First-principles data

CaBe2As2 (P-3m1, no. 164) | the study of doping limits (r²SCAN, against HSE06's band edges) | p-type doping limit above the valence-band top: -1.17 eV | n-type doping limit below the conduction-band bottom: 0.14 eV